At the r2SCAN on HSE06 geometries level, Cr_Hf in monoclinic hafnia (space group P21/c, No. 14) (charge 0, spin 1, about C1 symmetry, nucleus: Hf with 7 O at 2.03 to 2.24 Å, 3.09 Å from the atom with the most spin) (remark: hardly checked against measurements for such a metal; the isotropic part lacks core polarization) shows a ¹⁷⁷Hf isotropic hyperfine parameter a_iso of 15.0 MHz and a dipolar ¹⁷⁷Hf hyperfine coupling constant T (A∥ = a_iso + 2T) of 0.65 MHz.